compound	space group	method	cell volume per atom [Å³/atom]
MgCdGe2As4	P1, no. 1	GGA-PBEsol	24.8